Task: estimate the revTPSS result for SnGeSSe in Pm.
Answer: computed maximum gap around the Fermi energy 0.614 eV and computed energy gap between occupied and unoccupied states 0.614 eV